formula	case	theory	remark	(+/−) defect level above the top of the valence band [eV]
N on O's site in amorphous In-Ga oxide (In:Ga = 2:1)	at an O site originally bonded to Ga at 1.90 Å, In at 2.14 Å, In at 2.20 Å, In at 2.43 Å	HSE	a learned potential made the glass; not checked against measurements, and a related check on crystals missed; one site in one model	1.86